Computed values

| crystal | symmetry | case | functional | remark | result | measured |
|---|---|---|---|---|---|---|
| F15Fe4Mn | C2, no. 5 | - | r2SCAN+U | - | formation enthalpy -2.7 eV/atom | - |
| Li2Si2O5 (LS2) | Aem2, no. 39 | - | DFT-r2SCAN | - | magnetic moment per atom 0.0 μB/atom | - |
| GaLiMn2N | P4/mmm, no. 123 | - | DFT-r2SCAN | - | theoretical density 5.56 g cm⁻³; energy relative to competing phases -26 meV/atom; atomization energy per atom 3.62 eV/atom; density of states at the Fermi level 0.34 per eV per atom | - |
| K2BeS2 | P21/c | - | DFT-HSE06 | - | theoretical E_g^dir 4.23 eV | - |
| I4STl6 | P4/mnc, no. 128 | - | HSE06 with spin-orbit coupling | - | theoretical electronic band gap 1.8 eV | band gap = 2.1 eV |
| CsFeI7La | R3m, no. 160 | - | DFT-PBE | - | theoretical density 4.03 g cm⁻³; energy relative to competing phases 78 meV/atom; atomization energy per atom 2.86 eV/atom | - |
| Ba2I4Pd | P4/mmm, no. 123 | - | r2SCAN+rVV10 | - | magnetic moment per atom 0.0 μB/atom | - |
| FeNa2O3 | Cmc21, no. 36 | - | r2SCAN+U | - | theoretical density 3.02 g cm⁻³ | - |
| CaHf2N5Ta | Cm, no. 8 | - | DFT-PBEsol | - | formation enthalpy -1.5 eV/atom | - |
| Er2O2Se (erbium oxyselenide) | P-3m1, no. 164 | - | DFT-r2SCAN | - | formation enthalpy -3.5 eV/atom | - |
| Ni8Y | I4/mmm, no. 139 | - | DFT-PBE | - | theoretical density 8.25 g cm⁻³; energy relative to competing phases 185 meV/atom; atomization energy per atom 4.73 eV/atom; density of states at the Fermi level 1.62 per eV per atom | - |
| FeH6K2Mg | P-3m1, no. 164 | NSP calculation | DFT-r2SCAN | - | formation enthalpy -0.3 eV/atom | - |
| Br6MoV | P42/m, no. 84 | - | DFT-r2SCAN | the magnetic order is undecided | magnetic moment per atom 0.1 μB/atom | - |
| CClNO | P21, no. 4 | - | r2SCAN+D4 | - | theoretical density 1.83 g cm⁻³; energy relative to competing phases 516 meV/atom | - |
| F10Mn3 | P-1, no. 2 | - | r2SCAN+U | - | average volume per atom 13 Å3/atom | - |
| AsLi6Sb | I41/amd, no. 141 | - | r2SCANh | - | theoretical E_g^dir 1.77 eV; theoretical SOC-corrected band gap 1.54 eV; theoretical density 3.12 g cm⁻³; energy relative to competing phases 25 meV/atom | - |